First-principles data

CuBa2O2Cl (R-3m) by r2SCAN+rVV10 → density 4.56 g/cm3, energy above the convex hull of competing phases -11 meV atom⁻¹, cohesive energy Ec 4.98 eV/atom
RuCeGe5 (I4/mcm) by r2SCAN → formation energy -0.40 eV/atom
V6O5F19 (Cm) by r2SCAN+U+rVV10 → K0 30 GPa
CsSi2O5H (C2/m) by r2SCAN → density 3.10 g/cm3, energy above the convex hull of competing phases -7 meV atom⁻¹, cohesive energy Ec 5.53 eV/atom
Mn2VGa (P4/mmm) by PBEsol+DMFT at 600 K with a fixed double counting, paramagnetic → DMFT spectral gap in the paramagnetic state 0.0 eV, DMFT quasiparticle mass enhancement m*/mb 3.50, DMFT electronic specific heat coefficient per formula unit 67.7 mJ/(mol K²), largest single-axis instantaneous local moment from dynamical mean-field theory 2.58 μB, largest long-time local moment (z component, paramagnetic DMFT) 1.69 μB
GaAu (Pnma) by r2SCAN → K0 100 GPa
MgAg2SiS4 (I-42m) by HSE06 → calculated direct band gap 2.76 eV, calculated Eg (with SOC) 2.67 eV
AlCo3Fe2 (Cmmm) by PBEsol+DMFT at 600 K with a fixed double counting, paramagnetic → DMFT spectral gap in the paramagnetic state 0.0 eV, largest single-axis instantaneous local moment from dynamical mean-field theory 2.70 μB, largest long-time local moment (z component, paramagnetic DMFT) 2.45 μB
Ge3Se2S (P3m1) by r2SCAN+rVV10 → magnetization M 0.00 μ_B/atom
Hg2MgSe3 (Cmc2_1) by r2SCAN+U → density 6.45 g/cm3, energy above the convex hull of competing phases 18 meV atom⁻¹
Ti3MgN4 (Cmmm) by r2SCAN → shear modulus G 200 GPa, Young's modulus of elasticity 478 GPa
MnNi3Mg3O8 (R-3m) by r2SCAN+U (remark: with a gain too small to trust) → pitch length of the magnetic spiral 21 Å, canting angle from collinear alignment of the spin spiral's closest spins that rotate relative to each other 41 °, spin-spiral twist rate q 172 ° per nm
(011)-oriented Li2B2S5 surface (Cmcm) by r2SCAN → E_surf 0.13 J m-2
Ba3Sb2O8 (R-3m) by r2SCAN → density 5.70 g/cm3, energy above the convex hull of competing phases 60 meV atom⁻¹, cohesive energy Ec 4.94 eV/atom
Mg2HgZnS4 (I-42m) by r2SCAN+rVV10 → density 4.12 g/cm3, energy above the convex hull of competing phases 46 meV atom⁻¹, cohesive energy Ec 3.40 eV/atom
ScTe (P6_3/mmc) by r2SCAN → shear modulus G 34 GPa, Young's modulus of elasticity 88 GPa